Simulation summary

Calculations on TaNb₂W₄Cu (R3̄m) with MACE-MPA-0 (machine-learned potential) (remark: without LO-TO splitting) yield a highest zone-center phonon of 219 cm⁻¹.